Computed values

We ran rev-vdW-DF2 on Hf₅Fe₂Au (I4/mcm, tetragonal) and found that its electronic DOS in a window of about ±0.4 eV centered on the Fermi energy is 0.875 states/eV per atom.

When the point defect W_Hf (8-fold site) in Hf₅In₃ (P6₃/mcm, hexagonal) (1 in 20) is calculated with r2SCAN, the electronic DOS in a window of about ±0.4 eV centered on the Fermi energy is 0.697 states/eV per atom.

When the point defect Cd_Sn in La₃NiSn (P6₃/mmc, hexagonal) (1 in 6) is calculated with HSE06, the electronic DOS in a window of about ±0.4 eV centered on the Fermi energy is 0.822 states/eV per atom.

When ZrTe₂S (P2₁/m, monoclinic) is calculated with LAK, the electronic DOS in a window of about ±0.4 eV centered on the Fermi energy is 0.200 states/eV per atom.

When Nb4CoIr3 (Pm) is calculated with r2SCAN, the electronic DOS in a window of about ±0.4 eV centered on the Fermi energy is 0.645 states/eV per atom.

We ran BEEF-vdW on Ta2W5 (C2/m) and found that its electronic DOS in a window of about ±0.4 eV centered on the Fermi energy is 0.435 states/eV per atom.

When the point defect Zn_Al in CoGa₄Al (I4/mcm, tetragonal) (1 in 4) is calculated with r2SCAN, the electronic DOS in a window of about ±0.4 eV centered on the Fermi energy is 0.405 states/eV per atom.

When the neutral point defect V_Ni (6-fold site) in La₂Ni₃Ga₂ (P2₁/m, monoclinic) (28-atom cell) is calculated with r2SCAN, the electronic DOS in a window of about ±0.4 eV centered on the Fermi energy is 0.623 states/eV per atom.

When the point defect Ag_Ir (11-fold site) in Sc₂Hf₂Ir₃ (R3̄m, rhombohedral) (1 in 21) is calculated with r2SCAN, the electronic DOS in a window of about ±0.4 eV centered on the Fermi energy is 0.348 states/eV per atom.

When AgRh3Pt5 (Fmm2) is calculated with PBEsol, the electronic DOS in a window of about ±0.4 eV centered on the Fermi energy is 1.577 states/eV per atom, the modulus of rigidity (Hill average) is 93.25 GPa, the E_VRH is 250.3 GPa, the highest zone-center phonon frequency of the computed cell is 203.5 cm^-1, the Rh₄Pt₅–Ag₄Pt₅ mixing energy (I4/mmm endmembers as reference) is 58.69 meV atom⁻¹ and the ν_VRH is 0.342.

When a neutral Hf vacancy in HfTa3C4 (Cmmm) (32-atom cell) is calculated with TM, the electronic DOS in a window of about ±0.4 eV centered on the Fermi energy is 0.249 states/eV per atom.

When La₂NbIr₄Ge₃ (P4̄m2, tetragonal) is calculated with r2SCAN, the electronic DOS in a window of about ±0.4 eV centered on the Fermi energy is 0.593 states/eV per atom.

When the neutral point defect Gaᵢ in Ba₂GaSi₃ (Fmmm, orthorhombic) (24-atom cell) is calculated with r2SCAN+SOC, the electronic DOS in a window of about ±0.4 eV centered on the Fermi energy is 0.489 states/eV per atom.

When Sr₂YScAu₄Zn₄ (C2/m, monoclinic) is calculated with PBEsol, the electronic DOS in a window of about ±0.4 eV centered on the Fermi energy is 0.677 states/eV per atom, the modulus of rigidity (Hill average) is 19.36 GPa, the E_VRH is 52.94 GPa, the highest zone-center phonon frequency of the computed cell is 204.2 cm^-1, the SrYAu₂Zn₂–SrScAu₂Zn₂ mixing energy (P3̄m1 endmembers as reference) is 5.659 meV atom⁻¹ and the ν_VRH is 0.367.

We ran MS-PBEl on Ta₄NbAu (Amm2, orthorhombic) and found that its electronic DOS in a window of about ±0.4 eV centered on the Fermi energy is 0.874 states/eV per atom.

When the point defect Ir_Ru in Ca₂RuNiGe₂ (P4̄m2, tetragonal) (1 in 4) is calculated with r2SCAN+rVV10, the electronic DOS in a window of about ±0.4 eV centered on the Fermi energy is 0.595 states/eV per atom.